lithium tin fluoride LiSnF₅ (space group C2/c) by HSE06 -> theoretical electronic band gap 7.26 eV